compound & method & normal stiffness [GPa/nm] & ks [GPa/nm] & vdW gap between facing atomic planes [Å] \\
\hline
double-layer Bi2Te2S & r2SCAN+rVV10 & 34.7 & 14.2 & 3.158 \\
double-layer VNi2Te2 & r2SCAN+rVV10 & 57.4 & 17.0 & 3.388 \\